With DD-r2SCAN, we obtain for Ni_Cd in cubic CdTe (total magnetic moment 2 μB for q = 0 and 1 μB for q = -1) a configuration coordinate displacement ΔQ for the 0/-1 transition of 3.56 amu^½ Å and a largest atom displacement on changing charge state, 0/-1 of 0.12 Å.

With DFT (r2SCAN), we obtain for F_O in α-quartz GeO2 (N↑ − N↓ equivalent to 1 μB at q = 0 and 0 μB at q = -1, higher-lying local minimum at q = 0) (remark: one charge is never the lowest (negative U); it has rearranged away from the named sites) a configuration coordinate displacement ΔQ for the 0/-1 transition of 10.36 amu^½ Å and a largest atom displacement on changing charge state, 0/-1 of 0.92 Å.

With HISS, we obtain for the v_N-H_i complex in β-Si3N4 (N sublattice position coordinated by 3 Si atoms, mean separation 1.74 Å, total spin magnetization 1 μB (charge state -1), 0 μB (charge state -2), metastable state of the -2 defect) (remark: one charge is never the lowest (negative U)) a configuration coordinate displacement ΔQ for the -1/-2 transition of 1.73 amu^½ Å and a largest atom displacement on changing charge state, -1/-2 of 0.18 Å.

With DD-r2SCAN, we obtain for Zn on Ti's site in anatase TiO2 [I41/amd] (net spin 1 μB at charge -1 and 0 μB at charge -2) (remark: one charge is never the lowest (negative U)) a configuration coordinate displacement ΔQ for the -1/-2 transition of 2.65 amu^½ Å and a largest atom displacement on changing charge state, -1/-2 of 0.22 Å.

Calculations on the O_C-H_i complex in 4H-SiC (C k-site, spin moment 0 μB at q = +1, 1 μB at q = 0, not the ground-state structure at q = +1 but a metastable one) with HISS yield a configuration coordinate displacement ΔQ for the +1/0 transition of 1.37 amu^½ Å and a largest atom displacement on changing charge state, +1/0 of 0.29 Å.

Calculations on Se on O's site in beta-Ga2O3 [C2/m] (on the O site with 4 Ga neighbours at a mean 2.01 Å, net spin 0 μB at charge +6 and 1 μB at charge +5) with hybrid DFT (HSE06) (remark: it has rearranged away from the named sites; one charge is never the lowest (negative U); an unsure charge correction) yield a configuration coordinate displacement ΔQ for the +6/+5 transition of 3.75 amu^½ Å and a largest atom displacement on changing charge state, +6/+5 of 0.29 Å.

Calculations on v_B in c-BN (total magnetic moment 3 μB for q = 0 and 2 μB for q = -1) with DFT (r2SCAN) yield a configuration coordinate displacement ΔQ for the 0/-1 transition of 0.46 amu^½ Å and a largest atom displacement on changing charge state, 0/-1 of 0.05 Å.

Calculations on the Au_Si-Na_i complex in diamond cubic Si [Fd-3m] (N↑ − N↓ equivalent to 0 μB at q = 0 and 1 μB at q = -1, higher-lying local minimum at q = 0) with HISS (remark: the spin is unsure) yield a configuration coordinate displacement ΔQ for the 0/-1 transition of 3.15 amu^½ Å and a largest atom displacement on changing charge state, 0/-1 of 0.21 Å.

With hybrid DFT (HSE06), we obtain for near-interfacial O_i defect in an a-HfO2/a-InGa3Zn2O8 stack (2.5 Å inside amorphous HfO2 from interface 1, 2×Hf + 1×O bonding in charge state +2, 3×Hf + 1×Zn in charge state -2) (remark: one site in one model; a metastable level; the defect moves or rebonds away from this site; its depth differs with its charge; this method missed its lab check; includes rebonding) a configuration coordinate displacement ΔQ for the +2/+1 transition of 20.7 amu^½ Å.

With HISS, we obtain for Fe on Zr's site in monoclinic ZrO2 [P21/c] (net spin 6 μB at charge +2 and 5 μB at charge +1) a configuration coordinate displacement ΔQ for the +2/+1 transition of 2.58 amu^½ Å and a largest atom displacement on changing charge state, +2/+1 of 0.14 Å.

Calculations on the Zn_Al-H_i complex in α-Al2O3 (total magnetic moment 2 μB for q = +2 and 1 μB for q = +1) with HISS (remark: it has rearranged away from the named sites) yield a configuration coordinate displacement ΔQ for the +2/+1 transition of 5.82 amu^½ Å and a largest atom displacement on changing charge state, +2/+1 of 0.68 Å.

With HISS, we obtain for C_O in polar orthorhombic HfO2 [Pca2_1] (O sublattice position coordinated by 4 Hf atoms, mean separation 2.18 Å, total spin magnetization 0 μB (charge state +6), 1 μB (charge state +5), metastable state of the +6 defect) (remark: it has rearranged away from the named sites; one charge is never the lowest (negative U); an unsure charge correction; a lower structure may be missing) a configuration coordinate displacement ΔQ for the +6/+5 transition of 3.12 amu^½ Å and a largest atom displacement on changing charge state, +6/+5 of 0.28 Å.

Calculations on an O vacancy near the SiO2/Al0.25Ga0.75N interface, polar faces of Al0.25Ga0.75N (a-SiO2, 2.6 Å from interface 1 on metal-polar Al0.25Ga0.75N(0001), site with 2 Si neighbours) with hybrid DFT (HSE06) (remark: one site in one model; a metastable level; this method missed its lab check; includes rebonding) yield a configuration coordinate displacement ΔQ for the +2/+1 transition of 9.2 amu^½ Å.

Calculations on interstitial O near the interface of amorphous Al2O3 on amorphous InGaZn4O7 (0.7 Å into the amorphous Al2O3 from interface 1, bonded to 1 Al + 3 Zn at charge +1, bonded to 1 Al + 1 Ga + 1 Zn at charge -2) with hybrid DFT (HSE06) (remark: one site in one model; a metastable level; the defect moves or rebonds away from this site; not converged with the cell's size; this method missed its lab check; includes rebonding) yield a configuration coordinate displacement ΔQ for the 0/-1 transition of 8.6 amu^½ Å.

With HISS, we obtain for O_As in zinc-blende AlAs [F-43m] (total magnetic moment 0 μB for q = +1 and 1 μB for q = 0) a configuration coordinate displacement ΔQ for the +1/0 transition of 2.87 amu^½ Å and a largest atom displacement on changing charge state, +1/0 of 0.50 Å.

Calculations on the Zr_Si-H_i complex in quartz (SiO2) [P3_221] (N↑ − N↓ equivalent to 1 μB at q = 0 and 0 μB at q = -1, higher-lying local minimum at q = -1) with DD-r2SCAN (remark: one charge is never the lowest (negative U)) yield a configuration coordinate displacement ΔQ for the 0/-1 transition of 11.10 amu^½ Å and a largest atom displacement on changing charge state, 0/-1 of 1.44 Å.